Calculated properties

We ran BEEF-vdW on K2AgIn3Se6 (space group No. 15) and found that its calculated E_gap is 1.08 eV.